formula, system, functional, remark, result
Pt atom dissolved interstitially in amorphous Mo2C, "optimized from starting points in the largest free-volume pockets, avg. over sites", RPBE on r²SCAN geometries, the same calculation in r2SCAN missed its lab check; a learned potential made the glass; other atoms move most in some hops; single hops understate the barrier to diffusion, barrier of the easiest single hop 1.87 eV; solution energy at the easiest hop's saddle (against bulk Pt) 2.61 eV
K atom dissolved interstitially in amorphous Hf41Si11N48, "optimized from starting points in the largest free-volume pockets, avg. over sites", PBEsol on r²SCAN geometries, the same calculation in r2SCAN missed its lab check; a learned potential made the glass; other atoms move most in some hops; single hops understate the barrier to diffusion, barrier of the easiest single hop 0.94 eV; solution energy at the easiest hop's saddle (against bulk K) 2.30 eV